First-principles data

According to DFT (r2SCAN), Zr4NbRh3 [P4/mmm] has a colour CIELAB (L*) of 80, a colour CIELAB (a*) of 2, a colour CIELAB (b*) of 11 and a colour CIELAB (C*) of 11. At the DFT (r2SCAN) level, Mg2AuZn6 [C2/m] shows a colour CIELAB (L*) of 86, a colour CIELAB (a*) of 3, a colour CIELAB (b*) of -2 and a colour CIELAB (C*) of 4. According to DFT (r2SCAN), Cu2IrO6 [Pnnm] has a colour CIELAB (L*) of 80, a colour CIELAB (a*) of -1, a colour CIELAB (b*) of 1 and a colour CIELAB (C*) of 2. At the DFT (r2SCAN) level, CoRh3 [P-6m2] shows a colour CIELAB (L*) of 89, a colour CIELAB (a*) of 1, a colour CIELAB (b*) of 1 and a colour CIELAB (C*) of 2. At the r2SCAN+rVV10 level, Ba4AgZn [P4/mmm] shows a colour CIELAB (L*) of 75, a colour CIELAB (a*) of 2, a colour CIELAB (b*) of 6 and a colour CIELAB (C*) of 6. At the DFT (r2SCAN) level, WMoCr [P3m1] shows a colour CIELAB (L*) of 81, a colour CIELAB (a*) of -1, a colour CIELAB (b*) of 0.00 and a colour CIELAB (C*) of 1. According to DFT (r2SCAN), ScRuSi2 [Pnma] has a colour CIELAB (L*) of 75, a colour CIELAB (a*) of -1, a colour CIELAB (b*) of 2 and a colour CIELAB (C*) of 2. According to DFT (r2SCAN), Ti6AlC4 [Cmcm] has a colour CIELAB (L*) of 74, a colour CIELAB (a*) of 1, a colour CIELAB (b*) of 0.00 and a colour CIELAB (C*) of 1. According to DFT (r2SCAN), V3PtBe8 [P3m1] has a colour CIELAB (L*) of 78, a colour CIELAB (a*) of 0.00, a colour CIELAB (b*) of 0.00 and a colour CIELAB (C*) of 0.00. According to DFT (r2SCAN), Ba2LaAg2TaO8 [P4/mmm] has a colour CIELAB (L*) of 36, a colour CIELAB (a*) of 8, a colour CIELAB (b*) of -4 and a colour CIELAB (C*) of 9. At the DFT (r2SCAN) level, Hf2SnB [P63/mmc] shows a colour CIELAB (L*) of 75, a colour CIELAB (a*) of 1, a colour CIELAB (b*) of -1 and a colour CIELAB (C*) of 1. According to r2SCAN+rVV10, SrRhSn [P4/nmm] has a colour CIELAB (L*) of 74, a colour CIELAB (a*) of 8, a colour CIELAB (b*) of 4 and a colour CIELAB (C*) of 9.